Computed values

When LaSe6Sr5 [C2/m, #12] is calculated with r²SCAN+rVV10, the L* value is 41, the colour parameter a* is -1, the colour coordinate b* is -8 and the C* value in CIELAB color space is 8.
When Fe3Ni [Fm-3m, #225] is calculated with r²SCAN, the L* value is 83, the colour parameter a* is -5, the colour coordinate b* is 5 and the C* value in CIELAB color space is 7.
We ran r²SCAN on Ge2Pd3Sc3Si [P-62m, #189] and found that its L* value is 72, its colour parameter a* is 4, its colour coordinate b* is 3 and its C* value in CIELAB color space is 5.
When Zr2CoCu [P4/mmm] is calculated with r²SCAN, the L* value is 72, the colour parameter a* is 3, the colour coordinate b* is 3 and the C* value in CIELAB color space is 5.
We ran r²SCAN+rVV10 on AsTl4 [P4/nbm, #125] and found that its L* value is 82, its colour parameter a* is 1, its colour coordinate b* is -3 and its C* value in CIELAB color space is 3.
When Nb5Pd [Cmmm] is calculated with r²SCAN, the L* value is 85, the colour parameter a* is 2, the colour coordinate b* is 5 and the C* value in CIELAB color space is 6.
We ran r²SCAN on AuInScY [F-43m, #216] and found that its L* value is 71, its colour parameter a* is 1, its colour coordinate b* is -2 and its C* value in CIELAB color space is 2.
We ran r²SCAN on BaScZn10 [Pmmm, #47] and found that its L* value is 82, its colour parameter a* is -1, its colour coordinate b* is 0.00 and its C* value in CIELAB color space is 1.
We ran r²SCAN on Ga4PtRhSc2 [Amm2, #38] and found that its L* value is 76, its colour parameter a* is 5, its colour coordinate b* is 2 and its C* value in CIELAB color space is 6.
We ran r²SCAN on HfRhRuSc [P4mm, #99] and found that its L* value is 73, its colour parameter a* is 3, its colour coordinate b* is 7 and its C* value in CIELAB color space is 8.
We ran r²SCAN on Ag4Al3Ga2 [P3m1, #156] and found that its L* value is 94, its colour parameter a* is -1, its colour coordinate b* is 4 and its C* value in CIELAB color space is 4.
We ran r²SCAN on AlAu2BaGa [P4/nmm, #129] and found that its L* value is 87, its colour parameter a* is 1, its colour coordinate b* is 5 and its C* value in CIELAB color space is 5.
We ran r²SCAN on As3CaRh4Sr2 [P-4m2, #115] and found that its L* value is 74, its colour parameter a* is -1, its colour coordinate b* is 6 and its C* value in CIELAB color space is 7.
When Ba3Rh2In4 [C2/m] is calculated with r²SCAN, the L* value is 77, the colour parameter a* is -2, the colour coordinate b* is 6 and the C* value in CIELAB color space is 7.
When Al2Ba2GaPt [P4mm, #99] is calculated with r²SCAN, the L* value is 80, the colour parameter a* is 2, the colour coordinate b* is 4 and the C* value in CIELAB color space is 4.
We ran r²SCAN on MgNi4Ta [F-43m, #216] and found that its L* value is 79, its colour parameter a* is 2, its colour coordinate b* is -7 and its C* value in CIELAB color space is 7.